| formula | symmetry | functional | remark | energy of formation [eV per atom] |
|---|---|---|---|---|
| In<sub>3</sub>Al<sub>3</sub>P<sub>2</sub>Sb<sub>4</sub> | P3m1 | optB88-vdW | - | -0.2 |
| CsCd2BO3BrCl | R3 | rSCAN | doubtful: it includes the strain energy of another functional's geometry | -1.8 |